Simulation summary

We ran r²SCAN on SrRhBi (Pnma) and found that its magnetic moment is 0.00 μB/atom. When AlIn2Sb3 (I-4m2) is calculated with r2SCAN+rVV10, the E_f is -0.20 eV per atom. We ran HSE06+D3 on Li2S4SnZn (I-42m) and found that its E_f is -1.05 eV per atom. When Au6Se5Tl4 (P31m) is calculated with HSE, the calculated bandgap energy is 1.55 eV. When FeSi2Tb (Cmcm) is calculated with r²SCAN, the density is 6.70 g cm⁻³, the signed distance to the hull of all other phases (positive above) is 22 meV atom⁻¹ and the total DOS at the Fermi energy is 0.29 per eV per atom. When TiCo4Ga3 (Im-3m) is calculated with r²SCAN, the incompressibility is 175 GPa. We ran r2SCAN+rVV10 on AsHf2Te2 (R-3m) and found that its E_f is -1.06 eV per atom. We ran r²SCAN on CoCu2O2S2Sr2 (I4/mmm) and found that its crystal elongation from the Wulff construction is 1, its flatness of the Wulff polyhedron is 1.21, its fraction of the Wulff shape covered by the predominant {hkl} family is 36 %, its mean specific surface energy of the Wulff polyhedron is 0.78 J m-2, its formation energy at a particle size of 5 nm is -1.467 eV per atom and its particle sphericity from the Wulff construction is 0.95.